First-principles data

Task: estimate the r2SCAN+rVV10 result for tetragonal C<sub>28</sub>H<sub>32</sub>ClCuN<sub>8</sub>S<sub>4</sub> (I-4, No. 82).
Answer: gap slope with pressure -39.0 meV/GPa, calculated gap slope with log volume 0.41 eV, calculated least direct gap slope with log volume 0.37 eV and hydrostatic bulk modulus 10.4 GPa